{"formula": "bare a-HfO2 modified by 2:1 F-for-O replacement (2.5/nm²)", "case": "recoil ejection of HfF from the surface, kick away from the surface along its normal, on HfF as a whole incl. bridging ligands, 3 Hf-O, 3 Hf-F and 1 F-Hf anchoring bonds, Hf 2.83 Å below the topmost atom, 1.19 nm² cell, 0 K", "xc": "r2SCAN", "remark": "a learned potential made the glass", "mean length of its Hf-O bonds to the surface (before the kick) [Å]": 1.99, "mean length of its Hf-F bonds to the surface (before the kick) [Å]": 2.31, "length of its F-Hf bond to the surface (before the kick) [Å]": 2.21, "Hf-F bond length within the group (before the kick) [Å]": 2.14, "total Bader charge of the group (before the kick) [e]": 1.93, "Bader charge of the kicked Hf (before the kick) [e]": 2.68}